{"compound": "low-density amorphous structure of InGaZnO₄ at 4.75 grams per cubic centimetre", "system": "Zn atom (bonded to 4 O at 1.90 to 2.16 Å) (the higher in coupling of 2 such), defect-free, quenched sample 1", "method": "LAK on r²SCAN geometries", "remark": "such values missed their lab check; a learned potential made the glass", "⁶⁷Zn quadrupole coupling constant (C_Q) [MHz]": 28.0}
{"compound": "amorphous SiO₂ with 4.1 OH groups/nm²", "system": "surface O atom (bonded to Si, and to C of the adsorbate; 2.2 Å below the adsorbate-free surface's top heavy atom) beside reacted benzaldehyde (inserted into a surface Si-O bond), coverage 0.69 per nm²", "method": "r²SCAN ΔSCF on r²SCAN+rVV10 geometries", "remark": "its lab check passed, but had no case like this; one small patch, and a learned potential made the glass; the surface is metastable, as it has a lower form; other products may be lower", "binding energy E_b of the oxygen 1s level with respect to the vacuum level of the surface without adsorbates (calibrated to one measured line) [eV]": 538.12, "O 1s binding energy shift relative to the substrate peak [eV]": -0.09, "initial-state contribution to the substrate-referenced oxygen 1s binding-energy shift [eV]": 0.21, "relaxation contribution to the O 1s chemical shift with respect to the substrate peak [eV]": -0.30}
{"compound": "diamond cubic Si", "space_group": "Fd-3m", "system": "Cd on Si's site, charge -1, spin 1/2, about Cs symmetry, nucleus: Si with 3 Si at 2.32 to 2.35 Å and 1 Cd at 2.49 Å, 4.07 Å from the atom with the most spin, mean of 2 alike", "method": "PBEsol on HSE06 geometries", "remark": "sensitive to the k-mesh", "site spin magnetisation (Voronoi-cell integration) [electrons]": 0.041}
{"compound": "Ru", "space_group": "P6₃/mmc, no. 194", "system": "substitutional V on the Ru site at a prismatic ⟨a⟩ edge dislocation, Burgers vector 1/3⟨11-20⟩, line along [0001], glide plane (1-100), one defect per 8.5 Å of line", "method": "PBEsol", "shortest interatomic distance to V in the bulk crystal [angstrom]": 2.62, "Lowdin charge of V, bulk [e]": 0.35}
{"compound": "OH-covered monoclinic HfO₂(1̄11) (2.3 terminal OH nm⁻², 2.3 bridging OH nm⁻²)", "system": "band of the bend of NH bonded to C and Hf (mixed with the bend of CH bonded to two C; C-C stretch of CH bonded to two C; the higher in wavenumber of 2 such; one mode per cell) at the reacting site after the step OH* + aniline → NHPh* + H2O, 1.3 nm² cell", "method": "PBEsol", "remark": "not checked against measurements; the product may have lower forms", "infrared intensity I_⊥ (per cell, field perpendicular to the surface plane) [km/mol]": 18}